Task: estimate the PBEsol result for CdCsSb [P4/nmm].
Answer: frequency of the lowest Γ-point optical mode (negative values denote imaginary frequencies) 26.78 1/cm

Task: estimate the LDA result for ScTlS2 [R-3m] (remark: doubtful: it includes the strain energy of another functional's geometry).
Answer: formation energy per atom -1.5 eV/atom

Q: What does HSE06 give for Ta2VCo2Cu [C2/m]?
A: The average volume per atom is 13 Å3/atom.

Task: estimate the r2SCAN result for Mo3Ta2Ti [P4/mmm].
Answer: formation energy per atom -0.1 eV/atom

Task: estimate the LDA result for AgAl7 [Pmmm].
Answer: average volume per atom 16 Å3/atom

Q: What does WC give for CsCaP [P4/nmm]?
A: The calculated direct gap Eg,dir is 1.824 eV.

Task: estimate the PET-OMat-S (machine-learned potential) result for AlAsGaSb [P3m1] (-3.6% biaxial strain in the (0001) plane).
Answer: E(ε) − E(0) 29.41 meV per atom and ⟨σ∥⟩ (tension positive) -5.087 GPa

Task: estimate the HSE06 result for Li3PS4 [P-43m].
Answer: formation energy per atom -1.1 eV/atom

Task: estimate the r2SCAN result for F4SbTl [C2] (remark: without LO-TO splitting).
Answer: maximum zone-center phonon frequency (no LO-TO splitting) 514 1/cm

Task: estimate the AM05 result for AlGa2Pt9 [P-3m1].
Answer: DOS within ~0.4 eV of EF 0.578 states/eV per atom and enthalpy of mixing ΔH_mix from the Pm-3m end members Pt3Al and Pt3Ga 0.477 meV per atom

Task: estimate the r²SCAN+D3(BJ) result for ZrMo2O8 [P-3m1].
Answer: unit-cell parameter a 5.892 Å, calculated density 3.914 g/cm^3 and mean nearest-neighbor separation 1.781 Å
In experiments on ZrMo2O8 (phase not stated), the density is 3.9 g/cm³.

Q: What does WC give for AuLaPd2 [R-3m]?
A: The DOS within ~0.2 eV of EF is 0.415 states/eV per atom and the average electron speed at the Fermi level is 6.330 10⁵ m/s.

Task: estimate the r²SCAN+D4 result for BaGa4O8Sr [F-43m].
Answer: electron band mass 0.30 m_0

Q: What does r2SCAN give for Ge2Pd [Pnnm] (remark: without LO-TO splitting)?
A: The maximum zone-center phonon frequency (no LO-TO splitting) is 241 1/cm.

Q: What does r2SCAN give for Al2GaInP4 [P-4m2]?
A: The unit-cell parameter a is 3.937 Å, the c-axis length is 11.16 Å, the calculated density is 3.479 g/cm^3 and the mean nearest-neighbor separation is 2.393 Å.

Q: What does PET-OMat-S (machine-learned potential) give for Ni3Sc2Y [P4/mmm]?
A: The C44 is 34.38 GPa, the ν_VRH is 0.333, the longitudinal acoustic velocity (polycrystalline average) is 4.999 km/s, the aggregate shear-wave velocity VS is 2.503 km/s and the Debye temperature (elastic) is 325.4 K.

Q: What does PBEsol give for I3K2Tl [Immm]?
A: The total (electronic + ionic) dielectric constant is 9.

Task: estimate the HSE06 result for Al2Ni4YZr [P-6m2].
Answer: bulk modulus K 124 GPa

Task: estimate the HSE06 result for Ga2YZn [P4/mmm].
Answer: bulk modulus K 73 GPa

Q: What does vdW-DF3-opt2 give for Pd2AgSn [P4/mmm]?
A: The DOS within ~0.2 eV of EF is 0.445 states/eV per atom.

Task: estimate the r²SCAN+SOC result for MoNbSi2 [Imm2].
Answer: average volume per atom 16 Å3/atom

Q: What does PBEsol give for AuBaP3Si2 [P2_1/m]?
A: The bulk modulus K is 43 GPa.

Q: What does optPBE-vdW give for CFeN2 [P-6m2]?
A: The net magnetization is 0.0 μB/atom.

Task: estimate the r²SCAN+D3(BJ) result for Zr3S4Te2 [P3m1] (-3% biaxial strain in the (0001) plane).
Answer: frequency of the lowest Γ-point optical mode (negative values denote imaginary frequencies) 21.40 1/cm